Calculated properties

an N vacancy with added F near the interface of SiO2 on the polar faces of GaN, 1.3 Å into the GaN from interface 1, the Ga face, (0001), of GaN against SiO2 / HISS (remark: one site in one model; shallow levels aren't counted; its depth differs with its charge) / stable charge state q at EF = EV (GaN) 2 e / stable defect charge state at EF = EC of GaN 0.00 e
oxygen vacancy near the interface of (0001)-oriented GaN with Al2O3, depth 0.8 Å in the amorphous Al2O3 from interface 1 (Ga-polar (0001) GaN/a-Al2O3), site with 2 Al and 1 Ga neighbours / DFT (r2SCAN) (remark: one site in one model; shallow levels aren't counted; a lower structure may be missing) / stable charge state q at EF = EV (GaN) 2 e / stable defect charge state at EF = EC of GaN 0.00 e